a-InGaZnO$_4$ (low density, 5.24 g/cc), In atom (bonded to 5 O; 3.97 Å from the defect) at an O vacancy holding one H (charge +1; as H on metal; the missing O was bonded to 2 Ga and 1 Zn; nearest metals Ga at 1.8 Å, Ga at 2.1 Å, Zn at 2.7 Å, In at 3.6 Å and In at 3.9 Å)
functional: LAK on r2SCAN geometries
remark: such values missed their lab check, which had only other elements; a learned potential made the glass
¹¹⁵In NMR quadrupolar coupling parameter C_Q: -220 MHz